Simulation summary

DFT (LDA) run on (110) N1 Ti1 surface, 7.4-Å-thick slab finished: mean nearest-neighbour distance = 2.000 Å, slab thickness between the outermost nuclei = 5.835 Å, shortest interatomic distance d_min = 1.956 Å
DFT-PBEsol run on Br1 Cl1 F2 Rb4 (space group #83) (remark: doubtful: it includes the strain energy of another functional's geometry) finished: formation enthalpy = -2.2 eV per atom
PET-OMat-S (machine-learned potential) run on (010) Ge3 Pd2 Pt4 surface (space group #38), 17.3-Å-thick slab finished: surface formation energy = 1.2 J/m²
DFT-HSE06 run on Li2 Nb1 O6 Sb1 (space group #148), neutral niobium-on-antimony antisite, 40-atom simulation cell finished: computed largest spacing between adjacent energy levels near the Fermi level = 4.172 eV, computed gap between the highest occupied and lowest unoccupied levels = 4.172 eV
DFT-PBE run on Pb2 S1 Se1 (space group #166) finished: length of lattice vector a = 4.322 Å, unit-cell edge length c = 21.18 Å
MACE-MPA-0 (machine-learned potential) run on (0001) trigonal Te surface, 15.9-Å-thick slab (remark: doubtful) finished: surface formation energy = 0.3 J/m²
DFT (LDA) run on C3 Ge1 Si4 (space group #215) (remark: doubtful) finished: mean density of states in a window of roughly ±0.4 eV centred on E_F = 0.098 states/eV per atom
DFT-PBEsol run on (001) K2NiF4-type Ba2RuO4 surface, 13.3-Å-thick slab finished: mean nearest-neighbour distance = 2.201 Å, slab thickness between the outermost nuclei = 10.75 Å, shortest interatomic distance d_min = 1.967 Å
DFT (LDA) run on Bi1 Ge2 Sb1 Te5 (space group #8) finished: computed gap between the highest occupied and lowest unoccupied levels = 0.057 eV
DFT-PBEsol run on Mg1 N2 Sn1 (space group #160), neutral magnesium-on-tin antisite, 28-atom simulation cell finished: computed gap between the highest occupied and lowest unoccupied levels = 0.000 eV
PET-OMat-S (machine-learned potential) run on Al4 As5 Ga2 P1 (space group #156), neutral missing arsenic atom (site 2 of 5), vs. pure elements, 36 atoms/cell finished: formation energy = 3.0 eV
DFT-r2SCAN run on (001) Si6 Ta2 W1 surface (space group #21), 6.5-Å-thick slab finished: mean density of states in a window of roughly ±0.2 eV centred on E_F = 0.728 states/eV per atom
DFT-PBE run on Li1 N3 Si2 (space group #36), indium atom occupying a silicon lattice site, sublattice concentration 1/12 finished: length of lattice vector a = 9.389 Å, unit cell dimension b = 5.391 Å, unit-cell edge length c = 4.878 Å, average bond length at the dopant site (4 nearest neighbors) = 2.081 Å, change in average atomic volume = 4.008 %
DFT-PBE run on (001) B20 CoGe surface, 9.3-Å-thick slab finished: work function φ = 4.5 eV
DFT-PBE run on (010) O4 Ti1 W1 surface (space group #65), 10.4-Å-thick slab finished: mean density of states in a window of roughly ±0.2 eV centred on E_F = 0.712 states/eV per atom
SevenNet-0 (machine-learned potential) run on (110) Al2 Co1 Ru1 surface (space group #123), 4.1-Å-thick slab finished: surface formation energy = 2.2 J/m²
DFT-r2SCAN run on B1 In1 Sc3 (space group #166), nitrogen atom occupying a boron lattice site, sublattice concentration 1/7 (remark: doubtful) finished: mean density of states in a window of roughly ±0.4 eV centred on E_F = 0.599 states/eV per atom
DFT-PBE run on WHfO4 (space group Pmn21), (100) surface, 9.1 Å film finished: mean nearest-neighbour distance = 1.961 Å, slab thickness between the outermost nuclei = 8.085 Å, shortest interatomic distance d_min = 1.901 Å
PBE+D3(BJ) run on Se6 Ta1 Y1 (space group #6), 2D sheet, 2L finished: mean density of states in a window of roughly ±0.2 eV centred on E_F = 0.243 states/eV per atom
SevenNet-l3i5 (machine-learned potential) run on Li2 Na1 O6 Rh3 (space group #12) finished: speed of sound (shear waves, polycrystal) = 2.659 km/s, θ_D from elastic constants = 408.1 K
DFT-PBEsol run on Pb1 Si3 (space group #160), arsenic atom occupying a silicon lattice site (next to 3 Pb and 1 Si), 16.7% As doping finished: length of lattice vector a = 4.021 Å, unit-cell edge length c = 21.35 Å, average bond length at the dopant site (4 nearest neighbors) = 2.646 Å, change in average atomic volume = 2.753 %
DFT-PBEsol run on (001) tetragonal ZnF2 surface, 7.8-Å-thick slab finished: IP = 7.5 eV
DFT-r2SCAN run on Al7 Cu1 Ru8 (space group #139), zinc atom occupying an aluminum lattice site (site 2 of 3), sublattice concentration 1/14 finished: energy of substitution = 1.8 eV
SevenNet-l3i5 (machine-learned potential) run on Hf1 Nb1 O8 Ti1 Zr1 (space group #3) finished: Voigt–Reuss–Hill shear modulus = 32.39 GPa, VRH Young's modulus = 91.25 GPa, maximum zone-centre phonon frequency ω_max of the modelled cell = 682.7 cm⁻¹, mixing energy relative to Hf2ZrNbO8 and Ti2ZrNbO8 in the C222 structure = 2.037 meV/atom, VRH Poisson's ratio = 0.409, aggregate compressional wave velocity V_P = 6.194 km/s